[HSE06] Au₈MgIn₁₅ [F4̄3m, cubic] (remark: doubtful): electronic density of states near the Fermi level (within about 0.4 eV) = 0.270 states/eV per atom
[PBEsol+DMFT] γ′-Ni3Al [Pm-3m], Mn substituting for Al, 1 in 8: maximum long-time d-shell magnetic moment in the paramagnetic phase = 3.481 μ_B, largest instantaneous d-shell magnetic moment = 3.663 μ_B